Calculated properties

Task: estimate the LC-ωPBE-D3(BJ)/SMD//B3LYP-D4 result for the reaction of PO(OH)2-OPO(OH)2 (phosphosilicate glass model cluster) with OH⁻ in water to break the P–O bond (dissociative mechanism, 3 additional explicit waters, etchant concentration 1 mol/L) (remark: this method missed its lab check; no saddle was found, so a constrained structure stands in for it; in ωB97M-V/SMD it lies below a neighboring minimum, so is no barrier from that side).
Answer: Gibbs energy of the first transition state relative to the separated reactants (P-O breaks and 3 H transfers, 25 °C) 5.1 kJ/mol and ΔG of TS2 vs. separated reactants (P–O formation, 25 °C) 8.1 kJ/mol

Q: What does transition-state theory on r²SCAN+rVV10 give for the reaction Si-H* + MoCp2H2 → Si-MoH2(C5H5)* + CpH (MoCp2H2 = bis(cyclopentadienyl)dihydridomolybdenum) on dimerized Si(100)-(2×1) surface saturated with one H atom per dimer atom (cell footprint 1.18 nm², gas pressure set to 10 Pa) (remark: this method missed its lab check on sticking probabilities; a higher saddle may lie on the way; a lower path may exist; an upper limit; with estimated vibrations)?
A: The log10 of the net turnover frequency in s⁻¹ at 150 °C, neglecting competing reactions is -12.9, the log10 of the net turnover frequency in s⁻¹ at 250 °C, neglecting competing reactions is -10.5, the log10 of the net turnover frequency in s⁻¹ at 350 °C, neglecting competing reactions is -8.8 and the log10 of the net turnover frequency in s⁻¹ at 450 °C, neglecting competing reactions is -7.6.